When Ga₂Ti₂O₇ (No. 14) is calculated with GGA-PBEsol, the bulk modulus B_0 is 78 GPa.
We ran HSE on K₂RbAuBr₂ (No. 44) and found that its bulk modulus B_0 is 12 GPa.